compound, space group, expt., theory, result
TlBaCuS3, Cmcm, -, DFT-r2SCAN, volume 23 Å³/atom
tetragonal YbBi2O4Cl, "P4/mmm, tetragonal", -, the free ion's multiplets, effective magnetic moment of the free f ion at room temperature 4.5 μ_B
tetragonal BeP2O4F4, "I4_122, tetragonal", -, r2SCAN+rVV10, theoretical VBM–CBM gap 7.3 eV
TiMoNi2B2, P21/m, -, DFT-r2SCAN, modulus of elasticity in shear 167 GPa; tensile modulus 417 GPa
trigonal NiMnUO6, "P312, trigonal", -, r2SCAN+U, volume 11 Å³/atom
K2CrCl6, Fm-3m, -, r2SCAN+U, volume 25 Å³/atom
hexagonal CeScCSe, "P6_3mc, hexagonal", -, DFT-PBE, magnetization M 0.2 μB per atom
rhombohedral BiVO4, "R3, rhombohedral", "BiVO4 (pucherite, Pbcn): density 6.57 g/cm³ (calculated from X-ray cell)", DFT-PBE, crystal density 2.18 g/cc; E_hull (compound itself excluded from the hull) 148 meV/atom; cohesive energy of the solid 5.23 eV/atom
orthorhombic Ra2ZrTiO6, "Amm2, orthorhombic", -, "PBEsol, at 300 K with vibrations", atomic volume at room temperature with phonon contributions (PBEsol) 14.49 Å³/atom
monoclinic Nd3CNCl2, "Cm, monoclinic", -, r2SCAN+rVV10, volume 22 Å³/atom
triclinic Mg4TiGe3O12, "P1, triclinic", -, DFT-HSE06, "theoretical smallest direct band-gap energy Eg,dir 5.15 eV; crystal density 4.16 g/cc; E_hull (compound itself excluded from the hull) 23 meV/atom"
monoclinic LiCo2CrO4, "P2/c, monoclinic", -, r2SCAN+U, magnetization M 1.1 μB per atom